According to r²SCAN, the Li-Ni-In compound Li₂NiIn in F4̄3m has a mean atomic volume of 14.6 Å3/atom. According to r²SCAN, a neutral Hf-on-Sc antisite in ScHfZr6 in Amm2 (32-atom cell, from the pure elements) has a formation energy E_f of 0.10 eV. At the HSE06 level, the neutral Ag vacancy (site 1 of 3) in Mg-Au-Ag compound Mg₃AuAg₂ in P3̄m1 (36-site supercell) (remark: doubtful) shows an average DOS within approximately ±0.4 eV of the Fermi level of 0.243 states/eV per atom. At the r²SCAN level, MnAlSi (manganese aluminum silicide) in I4mm shows a mean atomic volume of 11.9 Å3/atom.